First-principles data

Sn<sub>2</sub>Te [P6<sub>3</sub>/mmc] was studied in HSE06, where its calculated VBM–CBM gap equals 0.00 eV.